Calculated properties

unsupported (011) nanosheet comprising 8 cationic layers of orthorhombic Pca21-ZrO2, c as polar axis, F⁻ bound to the positive polar surface and F on O sites of the negative one, areal density 1 per 38 Å² each / r2SCAN+rVV10 (remark: not checked against measurements) / surface energy σ (mean of both faces, relative to the crystal and free HF and H2O at 0 K) 1.12 J/m^2 / E − E_ref (ref.: bulk monoclinic P21/c with isolated HF and H2O at 0 K) 365.7 meV per cation / polymorph energy of the bulk from which the slab was cut, measured from the monoclinic (P21/c) bulk 34.8 meV per cation / E_vac(P+ face) − E_vac(P− face) 1.96 eV
antipolar o-HfO2 (100) film (Pbca, freestanding, 8 cation layers thick), pristine surface, indexed using lattice parameters 10.0, 5.2 and 5.0 Å / r2SCAN+rVV10 (remark: not checked against measurements) / surface energy σ (mean of both faces) 2.37 J/m^2 / energy difference E − Em (m: bulk monoclinic P21/c phase) 510.3 meV per cation / polymorph energy of the bulk from which the slab was cut, measured from the monoclinic (P21/c) bulk 24.0 meV per cation / magnitude of the vacuum-level step across the film 0.00 eV
a free-standing (110) film of 8 cation layers cut from polar orthorhombic (Pca21) Hf0.5Zr0.5O2, polar axis c, Hf and Zr in alternate planes, with 3 HCl taken up on each face per 37 Å² cell / r2SCAN on r2SCAN+rVV10 geometries (remark: not checked against measurements) / surface energy σ (mean of both faces, relative to the crystal and free HCl at 0 K) -0.31 J/m^2 / relative energy (references: bulk monoclinic P21/c and free HCl, 0 K) -33.6 meV per cation / polymorph energy of the bulk from which the slab was cut, measured from the monoclinic (P21/c) bulk 55.3 meV per cation / average adsorption energy E_ads per HCl molecule, referenced to the clean slab (negative if favourable) -1.556 eV
suspended 4-cation-layer-thick TiO2 membrane cut parallel to the (101) plane of anatase (I41/amd), unpassivated / LDA on r2SCAN+rVV10 geometries (remark: not checked against measurements) / surface energy σ (mean of both faces) 0.78 J/m^2 / magnitude of the vacuum-level step across the film 0.00 eV
substrate-free (001) film of beta-Ga2O3 (C2/m) made up of 6 cationic layers, indexed on a 12.2 × 3.0 × 5.8 Å cell, 2×1 cell, with 1 × (O replaced by 2 F) on each face per 37 Å² cell / LDA on r2SCAN+rVV10 geometries (remark: not checked against measurements) / surface energy σ (mean of both faces, relative to the crystal and free HF and H2O at 0 K) 0.78 J/m^2 / energy relative to the bulk β (C2/m) phase and free HF and H2O at 0 K 150.2 meV per cation / E(products) − E(reactants) per O replaced by 2 F when the clean slab reacts with HF and liberates H2O -2.144 eV / magnitude of the vacuum-level step across the film 0.00 eV
NiSi [Pnma], (010) surface, axes: 5.2 × 3.4 × 5.6 Å / rev-vdW-DF2 (remark: not checked against measurements) / surface energy σ 2.05 J/m^2
Rh2Si(111) slab [Pnma, orthorhombic], outer planes as cut: Rh/Rh/Rh/Rh at depths of 0.0/0.2/0.4/0.5 Å, axes: 5.5 × 3.9 × 7.4 Å / RPBE//rev-vdW-DF2 (remark: not checked against measurements) / surface energy σ (at mid-range chemical potentials) 2.21 J/m^2